Calculated properties

r2SCAN+rVV10 predicts that a (100) slab of PtCoGe2 (Pmn21) (7.2 Å film) (remark: doubtful: it includes the strain energy of another functional's geometry) has a surface energy of 1.9 J/m².

GGA-PBE gives a (001) slab of YTaO4 (yttrium tantalate) (P21) (5.4 Å film) a surface energy of 1.7 J/m².

WC predicts that the (001) surface of Rb2CaH4 (I4/mmm) (21.9 Å film) (remark: doubtful: it includes the strain energy of another functional's geometry) has a surface energy of 0.1 J/m².

GGA-PBE predicts that a (001) slab of GaSc2N3 (I4/mmm) (6.6 Å film) (remark: doubtful: it includes the strain energy of another functional's geometry) has a surface energy of 0.9 J/m².

WC predicts that the (001) surface of W2MoSi6 (C222) (19.8 Å film) (remark: doubtful: it includes the strain energy of another functional's geometry) has a surface energy of 2.3 J/m².

GGA-PBE gives the (110) surface of MnFe2Co (P4mm) (4.0 Å film) a surface energy of 2.5 J/m².

LDA predicts that a (001) slab of PtIrMn2 (C2/m) (4.3 Å film) (remark: not the ground state; doubtful: it includes the strain energy of another functional's geometry) has a surface energy of 2.6 J/m².

GGA-PBE gives a (0001) slab of Sn2Li5 (R-3m) (13.2 Å film) a surface energy of 0.7 J/m².

GGA-PBEsol predicts that a (010) slab of PbSi3CGe3 (Cm) (7.7 Å film) has a surface energy of 0.8 J/m².

PET-MAD-S 1.6 (machine-learned potential) gives a (11-20) slab of RuMo (P-6m2) (5.5 Å film) a surface energy of 3.0 J/m².

GGA-PBEsol predicts that a (110) slab of BiLiPd2 (P4/mmm) (4.8 Å film) has a surface energy of 0.4 J/m².

GGA-PBE gives a (010) slab of NiPdGeSi (Pmn21) (11.1 Å film) (remark: doubtful: it includes the strain energy of another functional's geometry) a surface energy of 1.3 J/m².